Simulation summary

CdBr (space group I4/mmm, no. 139), (001) face | r2SCAN+rVV10 | ionisation energy 6.32 eV
TlBF6 (space group P2_1, no. 4), gap: HSE06, wavelength: 589, thickness: 500 | an independent-particle absorption spectrum with spin-orbit coupling (r2SCAN, with HSE06's shift) | calculated absorption onset relative to the band gap with spin–orbit coupling 0.44 eV | refractive index at 589 nm including spin-orbit coupling 1.58 | birefringence Δn at 589 nm including spin-orbit coupling 0.070
brannerite-type magnesium metavanadate, (001) face | r2SCAN | ionisation energy 7.42 eV
threefold vacancy beside Ta and La in HfO2 at Δμ(O) = −3 eV | VASP (PBEsol, Makov-Payne) | thermal trap depth (1st electron) 1.46 eV | first-electron relaxation energy 1.09 eV | correlation energy (U) 0.323 eV | BE 1.07 eV
VTaCs2O6 (space group P2_1, no. 4) | HSE06 | calculated minimum vertical gap between the valence and conduction bands 5.02 eV
ZnBeS2 (space group P-4m2) | r2SCAN | E_f -1.07 eV/atom
yttrium oxytelluride (Y2O2Te) (space group P-3m1, no. 164) | r2SCAN | average sound velocity vm 3.58 km/s | highest acoustic velocity v_max over all propagation directions 5.85 km/s | lowest elastic wave velocity along any direction 2.99 km/s | longitudinal acoustic impedance of the polycrystalline aggregate 33.1 MRayl | Cahill minimum thermal conductivity κ_min at 300 K 0.85 W/(m K)
niobium-doped WS2 with a dopant concentration of 10^20.7 cm⁻³, grown at 1100 °C and anion share 0.88 | VASP (PBEsol with hybrid band edges) | base-10 logarithm of the hole concentration per cm³ 20.70 | chemical-potential supersaturation 0.105 eV
monoclinic scandium oxide fluoride (space group P2_1/c, no. 14) | HSE06+D3 | net spin moment 0.00 μB/atom
β-TeO2 (space group Pbca) | r2SCAN+D4 | crystal density 5.73 g/cc | energy above the convex hull of competing phases -59 meV/atom [observed: density 5.9 g/cm³ (tellurite, specific gravity of mineral)]
LuGe (space group Cmcm), (001) surface | PBE | surface energy γ 1.11 J m⁻²
Si: silicon with 3 C, 1 O and 1 H added, in charge state −1, structure bbe128 | Our DFT code (PBEsol) | total energy change from the initial state -2.66 eV
SrMgS2 (space group R-3m) | r2SCAN | bulk modulus 63 GPa
(111) surface of rhodium strained by +2% and held at 180 °C | RPBE | d-band centre (εd) -1.69 eV | lowest energy of exchange with the subsurface layer 0.00 eV | energy of CO adsorption -1.63 eV
Pb3Mg4TiO12 (space group R3) | r2SCAN | crystal density 6.88 g/cc | energy above the convex hull of competing phases 27 meV/atom | cohesive energy Ec 4.83 eV/atom
Pd3Ca (space group Pm-3m, no. 221) | r2SCAN | E_f -0.53 eV/atom